Simulation summary

We ran r²SCAN+rVV10 on α-PbO2-type TiO2 (stress-free, space group Pbcn) (remark: not checked against measurements; the α-PbO2-type cell's phonons weren't tested) and found that its average bond length dav of Ti is 1.941 Å and its effective number of nearest neighbors around Ti is 5.6.